r²SCAN gives hydrogen interstitial (H_i) in a-In-Ga-Zn-O with In:Ga:Zn = 2:3:1 (174-atom sample no. 7, Fermi level at the conduction band minimum, against ½H2) (remark: a learned potential made the glass; not checked against measurements) a formation energy at the most stable site (charge +1) of -1.21 eV, a formation energy at the most stable site (charge -1, counting only the hydride at -1) of 0.69 eV and a formation energy at the most stable site (charge -1, as a hydroxyl beside two trapped electrons) of 0.40 eV.
DD-PBE0 gives an O vacancy in amorphous InGaZnO4 of low density (5.53 g/cm³) (mean over samples, Fermi level at the conduction band minimum, against ½O2) (remark: a learned potential made the glass; not checked against measurements) a formation energy at the most stable site (charge +2) of 3.45 eV and a formation energy at the most stable site (charge 0) of 2.54 eV.